Compound  Space group  Case  experiment  Theory  Result
wurtzite aluminum phosphide  P6₃mc  -  AlP (phase not stated): smallest direct gap 3.62 eV (77 K)  HSE  calculated least direct gap 3.24 eV
cubic MoThRa₂O₆  Fm-3m  -  -  HSE  energy of formation -2.83 eV per atom
orthorhombic Be₂PN₃  Cmc2₁  -  -  AFQMC on cohesion (against r2SCAN)  correction by AFQMC to the cohesive energy -0.02 eV per atom
Ti3CrCo4Si4  Pm  (11-2) surface  -  GGA-PBEsol  surface energy 2.62 J/m²
monoclinic CoCaTeO₅  C2/c  -  -  r2SCAN+U  mass that the first step gives off as O2 2.4 %
hexagonal ordered MgSe₀.₆S₀.₄  P6₃/mmc  -  -  r2SCAN+rVV10  calculated band gap 3.23 eV
tetragonal Ba₄Sb₂Te  I-42d  -  -  r2SCAN+rVV10  bulk modulus 31 GPa
BiScIrO6  P2  -  -  r2SCAN+rVV10  volume 12.5 Å³ per atom